{"formula": "CdZnTe2", "sg": "Pmm2", "case": "+1% biaxial strain in the (001) plane", "xc": "PBE", "hole mass (harmonic mean over directions) [m_e]": 0.151, "energy relative to the unstrained cell [meV/atom]": 0.843, "mean in-plane stress, positive in tension [GPa]": 0.464}
{"formula": "GaAlInYO6", "sg": "No. 146", "case": "+0.5% biaxial strain in the (0001) plane", "xc": "r2SCAN", "hole mass (harmonic mean over directions) [m_e]": 2.100, "energy relative to the unstrained cell [meV/atom]": 0.734, "mean in-plane stress, positive in tension [GPa]": 2.208}
{"formula": "SnSiO4", "sg": "No. 20", "xc": "PBE", "hole mass (harmonic mean over directions) [m_e]": 4.045}
{"formula": "GeCSe4", "sg": "No. 12", "xc": "PBEsol", "remark": "doubtful", "hole mass (harmonic mean over directions) [m_e]": 0.143}